Within DFT-r2SCAN, Ni31Ir (I4/mmm) is found to have a volume of 11 Å³ per atom.